DFT results

NdTe (100) (Fm-3m) on top of ZrC (100) (Fm-3m) | r2SCAN+rVV10 | work per unit area to separate the interface into two free surfaces: 1.08 J/m2 | shortest film–substrate distance: 2.54 angstrom | CPD: -0.93 eV
tin substituted for germanium or silicon at the interface of Si$_{0.5}$Ge$_{0.5}$ grown on Si(110), 1.19 × 10¹⁴ atoms per square centimeter | HSE06 (remark: the alloy is an ordered stand-in) | relative energy when substituting for Si in the bulk-like region of Si (main interface site = 0): 0.01 eV | relative energy (Si site in the 3rd Si atomic layer vs. main interface site): 0.00 eV | energy difference ΔE for Si-site substitution in the first Si atomic layer, measured from the main interface site: 0.00 eV | energy at the Si site in bulk Si$_{0.5}$Ge$_{0.5}$ relative to the main interface site: 0.02 eV
Si channel with an a-Ga$_{0.9}$Si$_{0.1}$O$_{1.55}$ dielectric | dielectric-dependent PBE0 (remark: a learned potential made the glass; this method failed its lab check) | theoretical E$_{g}$,ins: 5.164 eV
SiGe (001)/V$_{2}$H interface | r²SCAN | interface energy E$_{int}$: 0.80 J/m2
Al$_{2}$O$_{3}$ (100) (C2/m) on top of Rh (110) (Fm-3m) | r2SCAN+rVV10 (remark: this method missed its lab check) | out-of-plane electronic dielectric constant of the film: 3.02
VIr$_{3}$ (111) (Pm-3m)/LiO (0001) (P6$_{3}$/mmc) | r2SCAN+rVV10 with HSE06 band edges (remark: this method failed a lab check: a barrier's change between two metals on one substrate) | electron barrier height: 3.28 eV | hole barrier height: 1.08 eV
MoS$_{2}$/HfSe$_{2}$ heterobilayer | r2SCAN+rVV10 | E$_{b}$: 15.73 meV/Å^2 | interlayer distance: 3.359 angstrom | interface dipole (ID): -0.002 eV
BaPd (010) (Cmcm) on top of KN$_{3}$ (112) (I4/mcm) | r2SCAN+rVV10 (remark: this method failed a lab check: work of separation) | work per unit area to separate the interface into two free surfaces: 0.33 J/m2
GaN (0001)/Ag$_{3}$Sn interface | r²SCAN | interface energy E$_{int}$: 1.42 J/m2
Zr (0001) (P6$_{3}$/mmc) on top of CoGa$_{3}$ (111) (P4$_{2}$/mnm) | r2SCAN+rVV10 | work per unit area to separate the interface into two free surfaces: 3.34 J/m2 | shortest film–substrate distance: 2.76 angstrom | CPD: -0.11 eV
CdZnTe$_{2}$ (100) (P-4m2) [zincblende (110)]/InSe (0001) (R3m) heterointerface | r2SCAN+rVV10 with HSE06 band edges | barrier height for holes going from the film to the substrate: 0.35 eV | barrier height for electrons going from the substrate to the film: 0.75 eV
largely disordered CuHf/a-ZrO$_{2}$ gate stack, with 2 interfacial O atoms per nm² | r2SCAN with HSE06 band edges (remark: a learned potential made the glass; doubtful) | hole barrier height: 4.225 eV
Zr (10-11) (P6$_{3}$/mmc) on top of HfSiO$_{4}$ (100) (I4$_{1}$/amd) | r2SCAN+rVV10 (remark: this method failed a lab check: work of separation) | work per unit area to separate the interface into two free surfaces: 1.71 J/m2
AgInSe$_{2}$ (110) (I-42d)/Ba$_{2}$CaWO$_{6}$ (112) (I4/m) heterointerface | r2SCAN+rVV10 with HSE06 band edges | barrier height for holes going from the film to the substrate: 2.52 eV | barrier height for electrons going from the substrate to the film: -0.84 eV
W (110)/rock salt-structured NaF (001) interface | r2SCAN+rVV10 (remark: this method failed a lab check: a work of adhesion's change between two substrates) | reversible work per unit area to separate the interface into two free surfaces: 0.45 J/m2 | work of adhesion W$_{ad}$ (at most 2γ_metal): 0.45 J/m2 | contact angle: 152 deg
F-43m GaAs(110) on R3m BaTiO3(11-20) | r2SCAN+rVV10 with HSE06 band edges | barrier height for holes going from the film to the substrate: 3.55 eV | barrier height for electrons going from the substrate to the film: 1.19 eV
Ru (0001)/MnP-structured NiSi (111) interface | r2SCAN+rVV10 (remark: this method failed its lab check) | reversible work per unit area to separate the interface into two free surfaces: 4.63 J/m2 | work of adhesion W$_{ad}$ (at most 2γ_metal): 4.63 J/m2 | contact angle: 65 deg
P63/mmc Ti2AlN(0001) on Pm-3m LaAlO3(110) | r2SCAN+rVV10 (remark: this method failed a lab check: work of separation) | work per unit area to separate the interface into two free surfaces: 2.62 J/m2
Si (110)/Sc$_{3}$Si$_{5}$ interface, with interfacial Sn | r²SCAN | interface energy E$_{int}$: 0.81 J/m2
CuAu$_{3}$ (100) (Pm-3m)/SrN$_{2}$O$_{6}$ (100) (Pa-3) | r2SCAN+rVV10 with HSE06 band edges (remark: this method failed a lab check: a barrier's change between two metals on one substrate) | electron barrier height: 1.14 eV | hole barrier height: 4.64 eV
Ba (110)/Al-terminated 211 MAX-structured Ti$_{2}$AlN (0001) interface | r2SCAN+rVV10 | reversible work per unit area to separate the interface into two free surfaces: 1.51 J/m2 | work of adhesion W$_{ad}$ (at most 2γ_metal): 0.80 J/m2 | contact angle: 0 deg | interfacial distance: 2.82 angstrom
GaN channel with an a-Be$_{2}$Ta$_{2}$O$_{7}$ dielectric | r2SCAN with hybrid band edges (remark: a learned potential made the glass) | valence-band offset ΔE$_{v}$ (barrier for holes): 1.481 eV
crystalline ZrN/a-HfO$_{2}$ gate stack, with 4.5 interfacial O atoms per nm² | r²SCAN (remark: a learned potential made the glass) | work function of the metal surface exposed by separating the interface: 5.169 eV
CuAl (001) (C2/m)/CsO (011) (Immm) | r2SCAN+rVV10 with HSE06 band edges (remark: this method failed a lab check: a barrier's change between two metals on one substrate) | electron barrier height: 2.48 eV | hole barrier height: 0.75 eV
ZrGe on InGaP2(110) | r2SCAN with HSE06 band edges (remark: this method failed its lab check) | electron barrier height: 0.76 eV | hole barrier height: 0.98 eV
Ba0.5Sr0.5Hf0.5Sn0.5O3/Ba0.5Pb0.5Zr0.75Ge0.25O3 on Ba0.5Sr0.5Hf0.5Sn0.5O3(001) | a dielectric-dependent hybrid+SOC | barrier height for holes going from the first layer to the second layer: -0.875 eV | theoretical band gap of the first layer: 6.613 eV | theoretical band gap of the second layer: 4.505 eV
Ga (010)/fluorite-structured BaF$_{2}$ (111) interface | r2SCAN+rVV10 | interfacial distance: 1.67 angstrom
Rh (111)/rock salt-structured MgO (001) interface | r2SCAN+rVV10 | interfacial distance: 2.54 angstrom
CaS (100) (Fm-3m) on top of In$_{2}$S$_{3}$ (001) (I4$_{1}$/amd) | r2SCAN+rVV10 | work per unit area to separate the interface into two free surfaces: 0.87 J/m2 | shortest film–substrate distance: 2.68 angstrom | dipole-induced potential shift at the interface: -1.28 eV
HfO$_{2}$ (110) (Fm-3m) (distorted by relaxation) on top of FeCo (110) (Pm-3m) | r2SCAN+rVV10 (remark: this method missed its lab check) | out-of-plane electronic dielectric constant of the film: 4.56
Mg$_{2}$Sn (110) (Fm-3m) on top of ZnF$_{2}$ (110) (P4$_{2}$/mnm) | r2SCAN+rVV10 | work per unit area to separate the interface into two free surfaces: 1.41 J/m2 | shortest film–substrate distance: 2.04 angstrom | dipole-induced potential shift at the interface: -0.34 eV
P-3m1 SrMg2N2(10-11) on P41212 SiO2(001) | r2SCAN+rVV10 | shortest film–substrate distance: 1.69 angstrom